{"compound": "Ir", "space_group": "Fm-3m, No. 225", "system": "(111) cleavage with H occupying interstitial sites on the fracture plane, Γ_H = 7.82 nm⁻² (1 per 2 primitive 2D cells), cell charge q = 0, cleaved between atomic planes spaced by 2.22 Å", "method": "DFT-r2SCAN", "remark": "not checked against measurements", "change in the work of rigid separation from the pure host value, per hydrogen atom [eV]": -1.36, "maximum traction under rigid separation [GPa]": 30.4, "relative change in cohesive strength (peak traction) vs. the pure crystal [%]": -28.3}